Calculated properties

one-shot HSE06 on r2SCAN+rVV10 orbitals and geometries gives a freestanding ZrO$_2$ membrane with (100) faces and 8 cation layers, derived from the tetragonal P42/nmc polymorph (clean surfaces, biaxial strain ε = +1.5%, indices of the 3.6 × 3.6 × 5.2 Å bulk cell) (remark: not checked against measurements; it may have no barrier to the lower form; only metastable) a surface energy (mean of both faces, relative to the equally strained crystal) of 1.60 J/m2 and an energy relative to the bulk monoclinic (P21/c) phase without strain of 591.5 meV per cation.
PBEsol on r2SCAN+rVV10 geometries gives a freestanding (001)-oriented monoclinic Hf$_{0.5}$Zr$_{0.5}$O$_2$ (P21/c) thin film with a thickness of 6 cation layers (interleaved Hf and Zr planes, top and bottom surfaces each with 3 H$_2$O adsorbed per 27 Å² cell) (remark: the same calculation in r2SCAN+rVV10 missed its lab check) a surface energy (mean of both faces, relative to the crystal and free H2O at 0 K) of -0.52 J/m2 and an energy change from the bare film (per H2O taken up, negative if favorable) of -1.183 eV.